Simulation summary

Calculations on randomly placed Br atoms on Al sites in Al (space group Fm-3m) (2.9 per 100 lattice sites) with DFT (PBEsol) (remark: many defects may have changed form on relaxing) yield a shortest Br–Br distance of 2.95 Å, a smallest separation between any bromine atom and its nearest aluminum neighbour of 2.49 Å and a shortest Al–Al distance of 2.59 Å.